First-principles data

compound & system & method & remark & result \\
\hline
glassy Si2N2O & reaction Si-O + HF → Si-F + H-O of one molecule with one Si-O bond, minimum from a search over such bonds & r²SCAN+rVV10 & this method missed its lab check on reaction energies; a learned potential made the glass & ΔE_rxn (vs. free molecule + empty glass, negative = favourable) -1.38 eV \\
SiH3CH2CHCH2_ads → SiH2CH2CHCH2_ads + H_ads on silicon-terminated NiSi2(111) & - & rev-vdW-DF2 & not checked against measurements & reaction energy with each species adsorbed separately -0.65 eV \\